Simulation summary

formula	space group	method	formation energy from the elements [eV per atom]
Al2PdHf2	P4/mbm	r2SCAN	-0.61